{"formula": "Sm3WO6Cl3", "sg": "P63/m", "case": "(10-10) facet", "xc": "r2SCAN+rVV10", "remark": "4f levels left out", "valence band maximum below the vacuum level [eV]": 6.9}
{"formula": "double perovskite La2ZnTiO6", "case": "(111) facet", "xc": "DFT-r2SCAN", "valence band maximum below the vacuum level [eV]": 6.0}
{"formula": "Bi2S3", "sg": "R-3m", "case": "(0001) facet", "xc": "r2SCAN+rVV10", "valence band maximum below the vacuum level [eV]": 6.4}
{"formula": "CuZnGaTe3", "sg": "Cm", "case": "(010) facet", "xc": "DFT-r2SCAN", "valence band maximum below the vacuum level [eV]": 5.0}